Computed values

Q: What does r2SCAN give for a (110) slab of tetragonal cupric chromite (CuCr2O4) (space group I4_1/amd) (2 O termination above 2 Cr)?
A: The work function is 5.1 eV.

Q: What does r2SCAN give for a (001) slab of monoclinic Ni4Ge3Si (space group Pm) (Ge termination above Ni, Ni and Ge)?
A: The work function is 4.5 eV.

Task: estimate the r2SCAN result for a (001) slab of orthorhombic Zr3S (space group Cmcm) (half a layer of ZrS termination above Zr).
Answer: work function 3.9 eV

Task: estimate the r2SCAN result for a (110) slab of cubic CaCr2Al20 (space group Fd-3m) (3 Al (out of 5 Al) termination above CrAl).
Answer: work function 4.3 eV

Q: What does r2SCAN give for a (100) slab of cubic Rh2CuGa (space group Fm-3m) (2 Rh termination above CuGa)?
A: The work function is 4.3 eV.

Q: What does r2SCAN give for a (0001) slab of hexagonal ZrRhSn (space group P-62c) (half a layer of Rh termination above 3 Sn)?
A: The work function is 4.7 eV.

Q: What does r2SCAN give for a (100) slab of monoclinic Ca5Au2 (space group C2/c) (Ca termination above Au)?
A: The work function is 2.7 eV.

Q: What does r2SCAN give for a (111) slab of full-Heusler Ru2MnSn (half a layer of Ru termination above Sn)?
A: The work function is 4.3 eV.